Calculated properties

## zinc-blende BeTe(110) on tetragonal ZnSiAs2(110)
r²SCAN+rVV10 results
remark: not checked against measurements
valence-band offset (film minus the substrate): -0.06 eV
conduction-band offset (film minus the substrate): 0.64 eV

## hexagonal MoS2(0001) on monoclinic V2O5(001)
r²SCAN+rVV10 with HSE06 band edges results
valence-band offset (film minus the substrate): 2.53 eV
conduction-band offset (film minus the substrate): 1.15 eV

## cubic HfO2(110) on monoclinic ScAl3N4(010) [wurtzite (11-20)]
r²SCAN+rVV10 with HSE06 band edges results
valence-band offset (film minus the substrate): -1.13 eV
conduction-band offset (film minus the substrate): -0.74 eV

## F-43m CuBr(100) on P-4m2 InGaP2(001) [zincblende (100)], fit 4
r²SCAN+rVV10 with dielectric-dependent hybrid r²SCAN band edges results
remark: not checked against measurements
valence-band offset (film minus the substrate): 0.06 eV
conduction-band offset (film minus the substrate): 0.83 eV

## trigonal ZrS2(0001) on trigonal Se(10-10)
r²SCAN+rVV10 with HSE06 band edges results
valence-band offset (film minus the substrate): -1.35 eV
conduction-band offset (film minus the substrate): -1.25 eV

## cubic Li2AgSb(110) on cubic KZnF3(110)
r²SCAN+rVV10 with HSE06 band edges results
valence-band offset (film minus the substrate): 5.71 eV
conduction-band offset (film minus the substrate): 0.00 eV

## chalcopyrite MgGeP2(110) on tetragonal AgGaS2(110), lattice match 2
r²SCAN+rVV10 with dielectric-dependent hybrid r²SCAN band edges results
remark: this method missed its lab check
valence-band offset (film minus the substrate): 0.66 eV
conduction-band offset (film minus the substrate): 0.27 eV

## Pmn21 Ag3PSe4(010) on P-6m2 InSe(0001)
r²SCAN+rVV10 with HSE06 band edges results
valence-band offset (film minus the substrate): 0.01 eV
conduction-band offset (film minus the substrate): 0.24 eV

## orthorhombic AgCu2PS4(110) on orthorhombic ScAlN2(100) [wurtzite (11-20)]
r²SCAN+rVV10 with HSE06 band edges results
valence-band offset (film minus the substrate): -0.24 eV
conduction-band offset (film minus the substrate): -1.96 eV

## tetragonal PbTiO3(100) on tetragonal Cu2CdGeSe4(001)
r²SCAN+rVV10 with HSE06 band edges results
valence-band offset (film minus the substrate): -0.80 eV
conduction-band offset (film minus the substrate): 1.23 eV

## F-43m BN(110) on Pbcn CaB2O4(101)
r²SCAN+rVV10 with HSE06 band edges results
valence-band offset (film minus the substrate): 1.01 eV
conduction-band offset (film minus the substrate): -0.42 eV

## tetragonal CdSnAs2(110) on chalcopyrite CuAlTe2(110)
r²SCAN+rVV10 results
remark: not checked against measurements
valence-band offset (film minus the substrate): -0.19 eV
conduction-band offset (film minus the substrate): -1.75 eV

## cubic La2Hf2O7(110) on cubic C(110)
r²SCAN+rVV10 with HSE06 band edges results
valence-band offset (film minus the substrate): -1.48 eV
conduction-band offset (film minus the substrate): -0.88 eV

## hexagonal Si3N4(10-10) on cubic AlAs(110)
r²SCAN+rVV10 with HSE06 band edges results
valence-band offset (film minus the substrate): -0.74 eV
conduction-band offset (film minus the substrate): 3.07 eV

## monoclinic ScAl3N4(010) [wurtzite (11-20)] on tetragonal TlSe(110)
r²SCAN+rVV10 with HSE06 band edges results
valence-band offset (film minus the substrate): -1.61 eV
conduction-band offset (film minus the substrate): 2.91 eV

## trigonal La2O3(0001) on tetragonal AgGaSe2(110)
r²SCAN+rVV10 with HSE06 band edges results
valence-band offset (film minus the substrate): -1.47 eV
conduction-band offset (film minus the substrate): 2.41 eV

## trigonal SrSb2O6(10-12) on orthorhombic Rh2O3(100)
r²SCAN+rVV10 with HSE06 band edges results
valence-band offset (film minus the substrate): -2.26 eV
conduction-band offset (film minus the substrate): 0.03 eV

## α-Ge3N4(10-10) on chalcopyrite CuAlTe2(110)
r²SCAN+rVV10 with HSE06 band edges results
valence-band offset (film minus the substrate): -1.52 eV
conduction-band offset (film minus the substrate): 0.19 eV

## β-Ba2TiO4(10-1) on rhombohedral RbErO2(10-14)
r²SCAN+rVV10 with HSE06 band edges results
remark: 4f levels left out
valence-band offset (film minus the substrate): -1.39 eV
conduction-band offset (film minus the substrate): -0.71 eV

## orthorhombic Ag2BaSnS4(001) on cubic Cs2TeCl6(110)
r²SCAN+rVV10 with HSE06 band edges results
valence-band offset (film minus the substrate): 2.71 eV
conduction-band offset (film minus the substrate): 0.84 eV

## orthorhombic Zn2SnO4(010) [spinel (110)] on cubic CuI(110)
r²SCAN+rVV10 with HSE06 band edges results
valence-band offset (film minus the substrate): -2.12 eV
conduction-band offset (film minus the substrate): -1.86 eV

## monoclinic ZrO2(111) on rhombohedral LaCuO2(01-12)
r²SCAN+rVV10 with HSE06 band edges results
valence-band offset (film minus the substrate): -1.19 eV
conduction-band offset (film minus the substrate): 0.19 eV

## P63/mmc GaS(0001) on Pnnm FeP2(010)
r²SCAN+rVV10 with HSE06 band edges results
valence-band offset (film minus the substrate): 0.31 eV
conduction-band offset (film minus the substrate): 0.98 eV

## P63/mmc InSe(0001) on I4/mmm Ba2ZrO4(001)
r²SCAN+rVV10 with HSE06 band edges results
valence-band offset (film minus the substrate): -0.26 eV
conduction-band offset (film minus the substrate): -3.75 eV